## scandium trialuminide [Pm-3m, cubic], L12 structure, in tension along [221], other stresses relaxed
r2SCAN results
interatomic distance of the most elongated Al-Sc neighbor pair at 0% strain in tension: 2.887 Å
interatomic distance of the most elongated Al-Sc neighbor pair at 1% strain in tension: 2.912 Å
interatomic distance of the most elongated Al-Sc neighbor pair at 2.5% strain in tension: 2.951 Å
interatomic distance of the most elongated Al-Sc neighbor pair at 5% strain in tension: 3.016 Å
interatomic distance of the most elongated Al-Sc neighbor pair at 7.5% strain in tension: 3.087 Å
interatomic distance of the most elongated Al-Sc neighbor pair at 10% strain in tension: 3.168 Å